LaMnGe2 (space group #63) by r²SCAN → magnitude of the Mn quadrupole coupling constant 3.09 MHz, highest NQR transition frequency for Mn 0.925 MHz
ScCo2NiB (space group #123) by r²SCAN → magnitude of the Co quadrupole coupling constant 49.8 MHz, highest NQR transition frequency for Co 10.7 MHz, nickel electric field gradient (Vzz) -0.23 ×10²¹ V/m², η of the EFG at Ni 0.00, magnitude of the Ni quadrupole coupling constant 0.904 MHz, highest NQR transition frequency for Ni 0.452 MHz
Cs2Sc2PaTe6 (space group #12) by r2SCAN+rVV10 → magnitude of the Sc quadrupole coupling constant 1.62 MHz, highest NQR transition frequency for Sc 0.346 MHz
SrNiBi2 (space group P4/nmm) by r2SCAN+rVV10 → magnitude of the Ni quadrupole coupling constant 1.12 MHz, highest NQR transition frequency for Ni 0.559 MHz
AcGaAlH (space group #156) by r²SCAN → magnitude of the H quadrupole coupling constant 0.012 MHz, highest NQR transition frequency for H 0.009 MHz
BiMnPaO6 (space group P312) by r2SCAN+U → magnitude of the Mn quadrupole coupling constant 0.919 MHz, highest NQR transition frequency for Mn 0.272 MHz, oxygen electric field gradient (Vzz) -6.76 ×10²¹ V/m², η of the EFG at O 0.83, magnitude of the O quadrupole coupling constant 4.18 MHz, highest NQR transition frequency for O 1.14 MHz
NbVF6 (space group #2) by r2SCAN+U → magnitude of the V quadrupole coupling constant 1.54 MHz, highest NQR transition frequency for V 0.321 MHz
RbPdHBr6 (space group P-1) by r2SCAN+rVV10 → magnitude of the H quadrupole coupling constant 0.032 MHz, highest NQR transition frequency for H 0.026 MHz
Ni2Bi3 (space group #167) by r²SCAN → magnitude of the Bi quadrupole coupling constant 405 MHz, highest NQR transition frequency for Bi 67.0 MHz
BaPtGa2 (space group #63) by r²SCAN → magnitude of the Ga quadrupole coupling constant 28.4 MHz, highest NQR transition frequency for Ga 14.2 MHz
BaPtZnGe2 (space group I-4m2) by r²SCAN → magnitude of the Zn quadrupole coupling constant 1.79 MHz, highest NQR transition frequency for Zn 0.537 MHz, germanium electric field gradient (Vzz) 8.19 ×10²¹ V/m², η of the EFG at Ge 0.21, magnitude of the Ge quadrupole coupling constant 38.8 MHz, highest NQR transition frequency for Ge 6.45 MHz
Ru2HfAl (space group #123) by r²SCAN → magnitude of the Hf quadrupole coupling constant 66.8 MHz, highest NQR transition frequency for Hf 14.3 MHz, aluminum electric field gradient (Vzz) -0.85 ×10²¹ V/m², η of the EFG at Al 0.00, magnitude of the Al quadrupole coupling constant 3.00 MHz, highest NQR transition frequency for Al 0.901 MHz
SrCuMgF6 (space group #15) by r2SCAN+U → magnitude of the Cu quadrupole coupling constant 161 MHz, highest NQR transition frequency for Cu 80.3 MHz, magnesium electric field gradient (Vzz) -0.53 ×10²¹ V/m², η of the EFG at Mg 0.65, magnitude of the Mg quadrupole coupling constant 2.55 MHz, highest NQR transition frequency for Mg 0.715 MHz
K3Cr(OH)6 (space group #167) by r2SCAN+U → magnitude of the Cr quadrupole coupling constant 0.022 MHz, highest NQR transition frequency for Cr 0.011 MHz, oxygen electric field gradient (Vzz) 13.4 ×10²¹ V/m², η of the EFG at O 0.38, magnitude of the O quadrupole coupling constant 8.31 MHz, highest NQR transition frequency for O 2.43 MHz
C15H18Cl2S2 (space group C2/c) by r2SCAN+rVV10 → magnitude of the Cl quadrupole coupling constant 65.9 MHz, highest NQR transition frequency for Cl 33.0 MHz
Na2BaVSe4 (space group I-42m) by r2SCAN+rVV10 → magnitude of the Ba quadrupole coupling constant 34.1 MHz, highest NQR transition frequency for Ba 17.0 MHz, vanadium electric field gradient (Vzz) -4.89 ×10²¹ V/m², η of the EFG at V 0.00, magnitude of the V quadrupole coupling constant 6.14 MHz, highest NQR transition frequency for V 1.32 MHz
Pd2Pt7CuSb2 (space group #65) by r²SCAN → magnitude of the Cu quadrupole coupling constant 6.34 MHz, highest NQR transition frequency for Cu 3.29 MHz, antimony electric field gradient (Vzz) -2.08 ×10²¹ V/m², η of the EFG at Sb 0.46, magnitude of the Sb quadrupole coupling constant 27.4 MHz, highest NQR transition frequency for Sb 7.90 MHz
RbK3In2Br6 (space group C2/m) by r2SCAN+rVV10 → magnitude of the In quadrupole coupling constant 7.99 MHz, highest NQR transition frequency for In 1.33 MHz
CsRbBeI4 (space group P21/m) by r2SCAN+rVV10 → magnitude of the Rb quadrupole coupling constant 6.79 MHz, highest NQR transition frequency for Rb 3.84 MHz, beryllium electric field gradient (Vzz) 0.083 ×10²¹ V/m², η of the EFG at Be 0.22, magnitude of the Be quadrupole coupling constant 0.106 MHz, highest NQR transition frequency for Be 0.053 MHz
ZrTaMn2Ir2Al2 (space group #115) by r²SCAN → magnitude of the Ta quadrupole coupling constant 211 MHz, highest NQR transition frequency for Ta 45.3 MHz, manganese electric field gradient (Vzz) -2.06 ×10²¹ V/m², η of the EFG at Mn 0.58, magnitude of the Mn quadrupole coupling constant 16.4 MHz, highest NQR transition frequency for Mn 4.66 MHz
Tutton salt K2Co(SO4)2·6H2O by r2SCAN+U → magnitude of the Co quadrupole coupling constant 107 MHz, highest NQR transition frequency for Co 22.4 MHz, sulfur electric field gradient (Vzz) -0.77 ×10²¹ V/m², η of the EFG at S 0.50, magnitude of the S quadrupole coupling constant 1.30 MHz, highest NQR transition frequency for S 0.674 MHz
BaTiTeO6 (space group P312) by r²SCAN → magnitude of the Ti quadrupole coupling constant 6.83 MHz, highest NQR transition frequency for Ti 1.46 MHz, tellurium electric field gradient (Vzz) 0.005 ×10²¹ V/m², η of the EFG at Te 0.00, oxygen electric field gradient (Vzz) 9.07 ×10²¹ V/m², η of the EFG at O 0.13
TiCoNi (space group #164) by r²SCAN → magnitude of the Co quadrupole coupling constant 68.5 MHz, highest NQR transition frequency for Co 14.7 MHz
Ba2BiS3 (space group #71) by r2SCAN+rVV10 → magnitude of the Bi quadrupole coupling constant 641 MHz, highest NQR transition frequency for Bi 107 MHz